BaCrTeO6 (space group C2) by Boltzmann equation in r2SCAN+U (remark: without scattering by spins) => κL,max/κL,min at room temperature from the r²SCAN+U phonon BTE 1.78, smallest principal value of the lattice thermal conductivity tensor at room temperature from the Boltzmann transport equation with r²SCAN+U 2.30 W/m·K, average lattice thermal conductivity at room temperature (r2SCAN+U) 3.50 W/m·K
ErCrTeO6 (space group P-31c) by Boltzmann equation in r2SCAN+U (remark: without scattering by spins) => κL,max/κL,min at room temperature from the r²SCAN+U phonon BTE 1.19, lowest directional κL at room temperature (r²SCAN+U) 11.1 W/m·K, orientation-averaged phonon thermal conductivity at room temperature from r²SCAN+U Boltzmann transport calculations 12.54 W/m·K
corundum-type indium(III) oxide (space group R-3c) by Boltzmann equation in r2SCAN+U => κL,max/κL,min at room temperature from the r²SCAN+U phonon BTE 1.00, smallest principal value of the lattice thermal conductivity tensor at room temperature from the Boltzmann transport equation with r²SCAN+U 16.02 W/m·K, mean relative phonon linewidth at room temperature (r2SCAN+U) 1.8 %, orientation-averaged phonon thermal conductivity at room temperature from r²SCAN+U Boltzmann transport calculations 16.02 W/m·K [lab value: In2O3 (Ia-3): thermal conductivity = 10 W/(m K) (ceramic, 298 K, approximate value)]
CuMg(SO4)2 (space group P21/c) by Boltzmann equation in r2SCAN+U (remark: without scattering by spins) => κL,max/κL,min at room temperature from the r²SCAN+U phonon BTE 1.63, smallest principal value of the lattice thermal conductivity tensor at room temperature from the Boltzmann transport equation with r²SCAN+U 2.80 W/m·K, average lattice thermal conductivity at room temperature (r2SCAN+U) 3.96 W/m·K
Y2Mn2O7 (space group Fd-3m) by Boltzmann equation in r2SCAN+U (remark: without scattering by spins) => κL,max/κL,min at room temperature from the r²SCAN+U phonon BTE 1.00, lowest directional κL at room temperature (r²SCAN+U) 5.82 W/m·K, orientation-averaged phonon thermal conductivity at room temperature from r²SCAN+U Boltzmann transport calculations 5.82 W/m·K
CrTi2O5 (space group P-1) by Boltzmann equation in r2SCAN+U (remark: without scattering by spins) => κL,max/κL,min at room temperature from the r²SCAN+U phonon BTE 1.22, smallest principal value of the lattice thermal conductivity tensor at room temperature from the Boltzmann transport equation with r²SCAN+U 12.80 W/m·K, orientation-averaged phonon thermal conductivity at room temperature from r²SCAN+U Boltzmann transport calculations 14.17 W/m·K, r2SCAN+U direction-averaged lattice thermal conductivity κL for 50 nm grains at room temperature 6.9 W/m·K
Na2Ni3O5 (space group P-1) by Boltzmann equation in r2SCAN+U (remark: without scattering by spins) => κL,max/κL,min at room temperature from the r²SCAN+U phonon BTE 1.63, smallest principal value of the lattice thermal conductivity tensor at room temperature from the Boltzmann transport equation with r²SCAN+U 7.21 W/m·K, orientation-averaged phonon thermal conductivity at room temperature from r²SCAN+U Boltzmann transport calculations 9.40 W/m·K, r2SCAN+U direction-averaged lattice thermal conductivity κL for 20 nm grains at room temperature 4.03 W/m·K
Li5Cu6(P2O7)4 (space group P-1) by Boltzmann equation in r2SCAN+U (remark: without scattering by electrons or spins; metallic, and in good metals electrons carry most of the heat; the lattice part leaves out scattering by electrons, so may be too high) => κL,max/κL,min at room temperature from the r²SCAN+U phonon BTE 1.66, smallest principal value of the lattice thermal conductivity tensor at room temperature from the Boltzmann transport equation with r²SCAN+U 1.04 W/m·K, average lattice thermal conductivity at room temperature (r2SCAN+U) 1.49 W/m·K